First-principles data

With r²SCAN+rVV10, we obtain for Ag2 Cl5 Hg1 [C2/c, no. 15] (remark: the magnetic order is undecided) a net spin moment of 0.00 μB/atom.

With r²SCAN, we obtain for F1 Li1 O6 Sr1 Ta2 [Imma, no. 74] a G-modulus of 97 GPa and a modulus of elasticity of 239 GPa.

With Boltzmann equation in the hybrid HSE06, we obtain for Ca2 F2 S1 [P3̄m1, no. 164] a HSE06 BTE fraction of phonon thermal conductivity arising from intermode tunneling at 300 K of 6.19 %, a lattice thermal conductivity anisotropy κ_max/κ_min at 300 K (HSE06) of 1.29, a HSE06 lattice thermal conductivity along the least conductive direction at 300 K of 4.71 W m-1 K-1, a mean fractional phonon linewidth ⟨Γ/ω⟩ at T = 300 K from HSE06 of 3.0 % and an average κL at 300 K (HSE06, BTE) of 5.16 W m-1 K-1.

Calculations on ZnMnO3 [R-3] with r²SCAN+U yield a G-modulus of 63 GPa and a modulus of elasticity of 171 GPa.

With r²SCAN, we obtain for Ca3 O7 Sn2 [Cmc2₁, no. 36] a net spin moment of 0.00 μB/atom.

With HSE06+D3, we obtain for F4 La2 Se1 [R3̄m, no. 166] a volume of 16.3 Å³/atom.

With r²SCAN+rVV10, we obtain for Ga2 Te2 Y7 [Imm2, no. 44] a density of 5.55 g/cm³, a decomposition energy ΔEd (compound minus competing phases) of 2 meV/atom, a cohesive energy of the solid of 4.68 eV atom⁻¹ and a N(EF) of 0.46 per eV per atom.

Calculations on wurtzite ZnS with a model fitted to full electron-phonon transport (PBEsol, on bands fitted to HSE06's) yield a peak directionally averaged thermoelectric power factor for electrons, predicted by a model fit to full matrix elements of 4.4 μW/(cm K²).